K$_3$Nb$_2$S$_{11}$ [C2/c] was studied in mTASK (remark: doubtful: the differences between the cells may be largely numerical noise or rounding), where its m$_e$* equals 1.14 m₀. Within HSE06+D3, F$_3$PS [Pmn2$_1$] is found to have a m$_e$* of 0.59 m₀.